Simulation summary

With PBE, we obtain for a neutral Sb-on-Bi antisite (Sb_Bi) (site 2 of 3) in a sheet of Bi3SbTe6 (periodic cell with 20 atoms) an electron affinity χ of 4.50 eV. Calculations on the (11-20) Li2Na2TeSe surface (R3m) (4.7 Å thick film) with r2SCAN+D3(BJ) yield an electron affinity χ of 1.66 eV. With RPBE, we obtain for the (110) Sn4PbTe5 surface (I4/mmm) (9.7 Å thick film) an electron affinity χ of 3.68 eV. Calculations on a two-dimensional crystal of BiSnSbSe4 with r2SCAN (remark: doubtful) yield an electron affinity χ of 4.95 eV. Measurements on InP (cubic, F-43m) find an electron affinity of 4.4 eV. With PBE, we obtain for the (10-10) wurtzite indium monophosphide surface (10.7 Å thick film) an electron affinity χ of 3.93 eV. With PBE+D4, we obtain for a two-dimensional crystal of lanthanum(III) iodide (R-3) (2-layer slab) an electron affinity χ of 3.68 eV. With RPBE, we obtain for the (11-20) surface of CsLuS2 (R-3m) (8.1 Å film) an electron affinity χ of 1.58 eV. Calculations on the (100) BiBaO2Br surface (I4mm) (4.1 Å thick film) with PBE yield an electron affinity χ of 2.72 eV. In the lab, InN (P63mc) shows an electron affinity of 5.8 eV (approximate). Calculations on the (10-10) wurtzite indium mononitride surface (P63mc) (6.1 Å thick film) with r2SCAN+rVV10 yield an electron affinity χ of 4.55 eV. Experimentally, CdSnP2 (chalcopyrite, I-42d) has an electron affinity of 4.41 eV. Calculations on the (110) chalcopyrite cadmium tin diphosphide surface (8.3 Å thick film) with HSE06@PBE yield an electron affinity χ of 4.09 eV. With PBE+D3(BJ), we obtain for the (010) La2OS2 surface (Pnma) (6.1 Å thick film) an electron affinity χ of 2.64 eV. Calculations on a two-dimensional crystal of BiSbSeTe2 (C2/m) (1 ML) with LDA yield an electron affinity χ of 4.61 eV. Calculations on the (010) CuAuCs2O2 surface (C2/m) (11.6 Å thick film) with r2SCAN yield an electron affinity χ of 1.16 eV. Calculations on the (100) AlInO3 surface (C2/m) (18.9 Å thick film) with PBE0@PBE yield an electron affinity χ of 3.33 eV. Calculations on the (111) OsCa2H6 surface (Fm-3m) (4.1 Å thick film) with PBEsol yield an electron affinity χ of 1.10 eV. With PBEsol, we obtain for the (11-20) surface of CdZnSe2 (P3m1) (8.2 Å film) an electron affinity χ of 4.07 eV. Calculations on the (110) surface of tetragonal SiS2 (I-42d) (12.0 Å film) with PBEsol+D3(BJ) yield an electron affinity χ of 4.34 eV. With PBE+D3(BJ), we obtain for a two-dimensional crystal of GaInSeTe (Cm) (3-layer slab) (remark: doubtful) an electron affinity χ of 4.32 eV. Calculations on the (100) GeSi5 surface (I-4m2) (H-terminated 7.8 Å slab) with HSE06@PBE yield an electron affinity χ of 3.19 eV. With revPBE+D3(BJ), we obtain for the (11-20) Al3In2P3As2 surface (R3m) (6.1 Å thick film) an electron affinity χ of 4.67 eV. Calculations on a neutral S-on-Se antisite (S_Se) in a sheet of HfSSe (periodic cell with 36 atoms) with LDA yield an electron affinity χ of 5.40 eV. With r2SCAN+D3(BJ), we obtain for the (100) ordered ZnS0.8Te0.2 surface (I-4m2) (5.9 Å thick film) (remark: doubtful: the cells may differ in a second way, such as a distortion that only some of them made, so their differences needn't come from the stated change) an electron affinity χ of 3.55 eV. Calculations on the (110) silicon(IV) selenide surface (I-42d) (10.6 Å thick film) with HSE06@PBE yield an electron affinity χ of 3.91 eV. With PBEsol, we obtain for a (110) film of CsI (about 10 Å thick, with K for the outermost Cs) an electron affinity χ of 2.32 eV.